| compound | symmetry | system | theory | remark | result |
|---|---|---|---|---|---|
| titanium diboride | P6/mmm, no. 191 | migration of the manganese interstitial | DFT (r2SCAN) | not checked against measurements | migration barrier within the (001) plane 0.42 eV; upper bound on the barrier to 3D long-range migration, E_m 1.94 eV |
| rhodium silicide | Pnma, no. 62 | lithium diffusion by exchange with a vacancy, replacing silicon, paired with a silicon vacancy, b the shortest and c the longest axis | PBEsol on r2SCAN geometries | not checked against measurements; activation energies built on it missed their lab check | E_m along [010] 0.71 eV; upper bound on the barrier to 3D long-range migration, E_m 1.83 eV; highest transition-state energy among the impurity hops, referenced to the ground-state impurity–vacancy complex 0.37 eV |
| diffusion of the pair of substitutional Zr and a vacancy on Al sites along the Σ3 (112)[1-10] symmetric tilt grain boundary in CsCl-type IrAl | - | - | DFT (PBEsol) | not checked against measurements | E_m along [1-10] 3.20 eV; E_m along [11-1] 3.98 eV; excess migration barrier over bulk for the easiest direction -0.08 eV; migration barrier in the easiest direction minus the bulk's, plus the segregation energy -0.81 eV |
| iridium monosilicide | Pnma, no. 62 | platinum diffusion by exchange with a vacancy, replacing iridium, paired with an iridium vacancy, b the shortest and c the longest axis | PBEsol on r2SCAN geometries | not checked against measurements; an upper bound; activation energies built on it missed their lab check | E_m along [010] 3.15 eV; upper bound on the barrier to 3D long-range migration, E_m 3.28 eV; highest transition-state energy among the impurity hops, referenced to the ground-state impurity–vacancy complex 2.79 eV |
| diffusion of the pair of substitutional Al and a vacancy on Si sites in bulk tetragonal WSi2 | - | - | DFT (PBEsol) | the same calculation in r2SCAN missed its lab check | migration energy (E_m) 0.67 eV |
| zinc-blende ZnSe | F-43m, no. 216 | migration of the fluorine interstitial, path: the lowest for long-range travel, charge -1 | hybrid DFT (HSE06) | not checked against measurements | barrier height for migration 1.20 eV; migration volume (positive if pressure raises the barrier) -1.3 Å3; rate of change of the diffusion barrier with equibiaxial tensile strain in the (001) plane, lowest value over orientations -37 meV/%; highest slope of migration energy vs. tensile biaxial strain in the (001) plane among hop orientations 25 meV/%; lower limit over orientations of the slope of hopping barrier versus tensile strain, uniaxial loading along [110] -62 meV/%; max. dE_m/dε over orientations (uniaxial stress ∥ [110], tensile ε > 0) 24 meV/% |
| zinc-blende ZnS | F-43m, no. 216 | migration of the chlorine interstitial, path: the lowest for long-range travel, charge +1 | DFT (r2SCAN) | not checked against measurements | barrier height for migration 0.72 eV |
| Ni2Si | Pnma | V migration by the interstitial mechanism, axes b < a < c | DFT (r2SCAN) | not checked against measurements | E_m along [010] 1.28 eV; migration barrier in all three dimensions 1.66 eV; solution energy at the highest saddle point, relative to bulk V 4.64 eV |
| molybdenum disilicide | I4/mmm, no. 139 | palladium diffusion by exchange with a vacancy, substitutional on the Si site, paired with V_Si | DFT (r2SCAN) | not checked against measurements; an upper bound; activation energies built on it missed their lab check | migration barrier within the (001) plane 1.08 eV; upper bound on the barrier to 3D long-range migration, E_m 2.61 eV; highest transition-state energy among the impurity hops, referenced to the ground-state impurity–vacancy complex 0.34 eV |
| Ta4N5 | I4/m, no. 87 | migration of the rhenium interstitial | PBEsol on r2SCAN geometries | not checked against measurements; a lower path may be missing | migration barrier in all three dimensions 5.13 eV; solution energy at the highest saddle point, relative to bulk Re 8.44 eV |
| vanadium aluminum carbide | P63/mmc, no. 194 | migration of the sodium interstitial | DFT (r2SCAN) | not checked against measurements | migration barrier within the (001) plane 0.19 eV; upper bound on the barrier to 3D long-range migration, E_m 5.68 eV; solution energy at the highest saddle point, relative to bulk Na 6.60 eV |
| OsAl | Pm-3m, no. 221 | iridium diffusion by exchange with a vacancy, substitutional on the Al site, paired with V_Al | RPBE on r2SCAN geometries | not checked against measurements; an upper bound; activation energies built on it missed their lab check | migration barrier in all three dimensions 4.36 eV; highest transition-state energy among the impurity hops, referenced to the ground-state impurity–vacancy complex 2.32 eV |
| titanium monosilicide | Pnma, no. 62 | migration of the beryllium interstitial, axes b < c < a | RPBE on r2SCAN geometries | not checked against measurements | E_m along [010] 2.06 eV; migration barrier in all three dimensions 2.46 eV; solution energy at the highest saddle point, relative to bulk Be 3.96 eV |
| diffusion of the interstitial O along the coincidence interface of Pnma NiSi(010) with two sheets of graphene | - | cell matching 4:21, misorientation 12.6°, strain on graphene 2.4%/1% | r2SCAN+rVV10 | the same calculation in r2SCAN missed its lab check; an idealized interface | E_m along [100] 1.88 eV; E_m along [00-1] 1.88 eV |
| bixbyite scandium oxide | - | migration of the sulfur interstitial, path: the lowest for long-range travel, charge +2 | hybrid DFT (HSE06) | not checked against measurements | barrier height for migration 1.37 eV |
| Ni3Si | Pm-3m | Mg migration by the vacancy mechanism, on Ni's site, paired with a vacancy of Ni | DFT (r2SCAN) | not checked against measurements; an upper bound; activation energies built on it missed their lab check | migration barrier in all three dimensions 1.26 eV; highest transition-state energy among the impurity hops, referenced to the ground-state impurity–vacancy complex 0.38 eV |